DFT results

At the hybrid DFT (HSE06) level, an yttrium vacancy defect in bixbyite Y2O3 (charge -2, spin 1/2, on the Y site with 6 O at a mean 2.28 Å, about C1 symmetry, nucleus: Y with 6 O at 2.24 to 2.30 Å, 4.37 Å from the atom with the most spin) (remark: this charge is never the stable one; the isotropic part lacks core polarization) shows a ⁸⁹Y Fermi contact coupling a_iso of -1.15 MHz and an axial component b of the ⁸⁹Y hyperfine tensor (where A∥ = a + 2b) of -0.26 MHz.